Crystal & Symmetry & System & expt. & Theory & Remark & Result \\
\hline
silicon(IV) oxide (SiO2) & P1 & Sb dopant on a Si site (site 1 of 4), 1 of 16 replaced & undoped SiO2 (amorphous, fused silica): band gap = 8.9 eV & PBEsol & - & calculated widest gap near the Fermi level 3.482 eV; calculated gap between filled and empty levels 0.724 eV \\
In2PSb & P3m1 & neutral Sb vacancy defect (site 2 of 3), 36-site supercell, all Δμ = 0 relative to the elemental phases & - & PBEsol & doubtful & formation energy 1.62 eV \\